Computed values

Compound; Symmetry; System; Functional; Remark; Surface energy per unit area [J m⁻²]; experiment
InSnBi; P3m1; (11-20) surface, 3.4 Å film; DFT-PBEsol; -; 0.45; -
In3GaAsSb3; R3m, No. 160; (11-20) surface, 11.2-Å-thick slab; hybrid DFT (HSE06); doubtful: it includes the strain energy of another functional's geometry; 0.43; -
RhGaO4; I41md; (110) surface, 11.2 Å film; SevenNet-l3i5 (machine-learned potential); -; 0.88; -
SrPtIn; P213; (001) surface, 7.0 Å film; PET-OMat-S (machine-learned potential); -; 0.64; -
Mg2La8In; C2/m, No. 12; (110) surface, 10.4-Å-thick slab; DFT (LDA); doubtful: it includes the strain energy of another functional's geometry; 0.96; -
CaLaNi4Ge2; P-6m2, No. 187; (11-20) surface, 6.1-Å-thick slab; DFT-PBEsol; -; 1.43; -
NbV2C2; R-3m, No. 166; (11-20) surface, 10.5-Å-thick slab; DFT (LDA); doubtful: it includes the strain energy of another functional's geometry; 3.69; -
LiAgC2; P-6m2; (11-20) surface, 7.5 Å film; PET-OMAD-S (machine-learned potential); -; 0.18; -
LaInPo2; Amm2; (110) surface, 9.7 Å film; vdW-DF; -; 0.41; -
Hf2NiZnN; P4/nmm, No. 129; (101) surface, 13.0-Å-thick slab; DFT-PBEsol; -; 1.97; -
Cr; Im-3m, No. 229; (311) surface, 8.9-Å-thick slab; DFT (LDA); doubtful: it includes the strain energy of another functional's geometry; 4.19; Cr (bcc, Im-3m): mean surface energy = 2.2 J/m²
wurtzite-derived Mg2SbN3; Cmc21; (110) surface, 15.4 Å film; DFT-PBEsol; -; 1.68; -
Hg2Zn3S4Se; Cm, No. 8; (010) surface, 5.9-Å-thick slab; PET-MAD-S 1.6+D3(BJ) (machine-learned potential); -; 0.54; -
KN3; R-3m, No. 166; (11-20) surface, 10.3-Å-thick slab; LAK; doubtful: it includes the strain energy of another functional's geometry; 0.21; -
VCo8; I4/mmm, No. 139; (110) surface, 15.7-Å-thick slab; DFT-PBEsol; doubtful; 3.01; -
SrMg2As2; P-3m1; (11-20) surface, 4.4 Å film; DFT (r2SCAN); -; 0.79; -